Calculated properties

- Cs2K2Ta3BiO12 (Fmmm): MACE-MPA-0 (machine-learned potential) isotropic shear modulus μ (Hill approximation) 91.85 GPa, VRH-averaged elastic modulus E 218.2 GPa, highest Γ-point phonon frequency of the simulation cell 742.0 cm^-1, Poisson's ratio (Voigt–Reuss–Hill average) 0.188, polycrystalline longitudinal sound velocity 5.661 km s⁻¹, polycrystalline shear wave velocity 3.510 km s⁻¹
- IrPdGe2 (Pmn21): DFT (r2SCAN) density of electronic states g(E) within roughly 0.2 eV on either side of the Fermi level 0.162 states/eV per atom
- ordered InAs0.6Sb0.4 (C2/m), neutral Sb vacancy (V_Sb), 30-atom supercell, referenced to the pure elements: DFT (r2SCAN) E_form 0.0 eV
- Cu4ZnAl (010) surface (C2/m), 7.0 Å slab: hybrid DFT (HSE06) (remark: doubtful: it includes the strain energy of another functional's geometry) surface energy 1.5 J m-2
- LuCuSi (11-20) surface (P63/mmc), 4.1 Å slab: r2SCAN+SOC (remark: doubtful: it includes the strain energy of another functional's geometry) surface energy 1.7 J m-2
- orthogersdorffite (nickel sulfarsenide), (100) facet, 11.2 Å slab: DFT (r2SCAN) surface energy 0.5 J m-2
- IrNi2Sb6 (P-31m): MACE-MPA-0 (machine-learned potential) E_form -0.2 eV per atom
- ZrS, (100) film, about 9 Å thick, with Te for the outermost S: DFT (r2SCAN) vacuum work function 3.7 eV
- Ba4Mg4Ag4Al3Ga (R3m): PET-OMAD-S (machine-learned potential) bulk modulus B0 33 GPa
- Sc3AsTe3 (P21/m), neutral As vacancy (V_As), 28-atom simulation cell: vdW-DF2 density of electronic states g(E) within roughly 0.4 eV on either side of the Fermi level 0.330 states/eV per atom
- W5Ag3 (Immm), (100) surface, 8.3 Å film: DFT-PBEsol density of electronic states g(E) within roughly 0.2 eV on either side of the Fermi level 0.802 states/eV per atom
- TiIrO4 (010) surface (Pmn21), 9.1 Å slab: DFT-PBEsol surface energy 1.0 J m-2
- TiZrTaSe6, Co-on-Ti substitution (Co_Ti) in a sheet, sublattice concentration 1/4: DFT (r2SCAN) ΔE_sub 3.3 eV
- Cs2CdGeTe4 (I-42m), (100) surface, 13.5 Å film: r2SCAN+D3(BJ) surface energy 0.3 J m-2
- Ba2Ir2BGe2 (C2/m), neutral B vacancy, 28-atom cell, from the pure elements: MACE-MPA-0 (machine-learned potential) E_form 1.3 eV
- ordered LaAs0.5Sb0.5 (110) surface (P4/mmm), 15.7 Å slab: DFT-PBEsol vacuum work function 3.9 eV